DFT results

| crystal | space group | case | functional | remark | result |
|---|---|---|---|---|---|
| GaGe5 | P-3m1 | - | DFT (PBEsol) | - | volume 19 Å³/atom |
| InBNP | P3m1 | P = 5 GPa | DFT (PBEsol) | - | lowest optical phonon at the zone centre (negative if imaginary) 124.0 cm⁻¹ |
| TlGaCl3F3 | P1 | - | PET-MAD-S 1.6 (machine-learned potential) | - | volume 19 Å³/atom |
| ordered K1.5Na0.5S | P-4m2 | - | hybrid DFT (HSE06) | - | density 1.793 g/cm³; mean distance to the nearest neighbour 3.116 Å; lattice constant a 5.117 Å; lattice constant c 7.231 Å; mean distance from the S site to its 8 nearest neighbours 3.134 Å |
| aluminium arsenate | F-43m | - | TASK | - | computed band gap 6.5 eV |
| ZnHg2SSe2 | Cmc2_1 | - | DFT (r2SCAN) | doubtful: the gap is so narrow that the bands may be inverted | hole mass (harmonic mean over directions) 0.080 m_e |
| ZrNbAs | I4/mmm | -0.8% biaxial strain parallel to (001) | DFT (PBEsol) | - | volume 18 Å³/atom |
| In7P2As2Sb3 | R3m | +2.4% strain along [0001], no Poisson relaxation | DFT (PBEsol) | - | energy relative to the unstrained cell 4.981 meV/atom; uniaxial stress, positive in tension 2.183 GPa |
| Ti2NiGa | P4/mmm | - | PBEsol+DMFT | - | computed band gap 0.0 eV |
| MoRu3Al2 | P4/mmm | - | PET-OMAD-S (machine-learned potential) | - | elastic constant C44 134.2 GPa; Poisson's ratio (Hill average) 0.296; longitudinal speed of sound in a polycrystal 6.375 km/s; transverse speed of sound in a polycrystal 3.433 km/s; elastic Debye temperature 478.4 K |
| PtGeSi | F-43m | - | DFT (PBEsol) | without LO-TO splitting | highest zone-center phonon frequency 256 cm-1 |
| Au2Al | Fm-3m | - | rSCAN | - | volume 18 Å³/atom |
| BaSrLaRuO6 | R3 | -1.5% [11-20] uniaxial strain | DFT (r2SCAN) | not the ground state; without LO-TO splitting | highest zone-center phonon frequency 730 cm-1 |
| NiCu2In4 | R-3m | - | DFT (PBEsol) | without LO-TO splitting | highest zone-center phonon frequency 244 cm-1 |
| TaPd2 | I4/mmm | - | DFT (PBEsol) | without LO-TO splitting | highest zone-center phonon frequency 218 cm-1 |
| Ag2CdGeTe4 | I-42m | - | r²SCAN-L | - | computed band gap 0.0 eV |